Calculated properties

formula	space group	theory	density of states within about 0.2 eV of the Fermi energy [states/eV per atom]	mean Fermi velocity ⟨v$_F$⟩ [10⁵ m/s]	spin polarisation near the Fermi level [%]	largest local magnetic moment (spin contribution) [μ_B]
ZrNbMn$_2$	P4/mmm, No. 123	r²SCAN+rVV10	0.614	4.586	-51.41	0.615